First-principles data

crystal, system, functional, remark, Seebeck coefficient at 600 K (doping 1e+18 per cm³) [μV/K], Seebeck coefficient at 600 K (doping 1e+19 per cm³) [μV/K], Seebeck coefficient at 600 K (doping 1e+20 per cm³) [μV/K], Seebeck coefficient at 600 K (doping 1e+21 per cm³) [μV/K]
Bi₂Pt₂O₇ pyrochlore, holes, r2SCAN with spin–orbit coupling, "The undoped crystal's own electrons and holes change the coefficient by 10 μV/K or more up to 10¹⁸ per cm³ at 600 K and up to 10¹⁹ at 900 K, and the second set's often at heavier doping and lower temperature too. Those values hang on the gap, and on giving electrons and holes the same relaxation time. r2SCAN usually makes a gap too narrow. HSE06 gives these bands a gap of 1.83 eV", 581, 420, 230, 83